DFT results

According to LDA (VWN), Ta2Nb2CN3 [P4/mmm] (at 8 GPa) has a density of states within about 0.2 eV of the Fermi level of 0.466 states/eV per atom.
At the DFT (LDA) level, In3P2As [Imm2] shows a bulk modulus of 67 GPa.
At the DFT-PBE level, Nb5MoC3B3 [P3m1] (at 7.5 GPa) shows a volume of 11.3 Å³/atom.
At the DFT-PBEsol level, NiCu2O4 [I4_1/a, No. 88] shows an energy of formation of -0.60 eV/atom.
At the PET-OMAD-S+D3(BJ) (machine-learned potential) level, ordered In0.5Ga0.5Se [R3m, No. 160] shows an elastic constant C44 of 15.30 GPa.
According to BLYP, Mg2TiGeO6 [R3, No. 146] (-0.5% biaxial strain in the (0001) plane) has a hole mass (harmonic mean over directions) of 1.562 m_e.
At the DFT (LDA) level, BaAl4 [I4/mmm, No. 139] (+4.5% biaxial strain in the (001) plane) shows a calculated band gap of 0.00 eV.
At the PBEsol+D3(BJ) level, ordered In0.5Ga0.5As [P3m1, No. 156] shows a volume of 24.8 Å³/atom.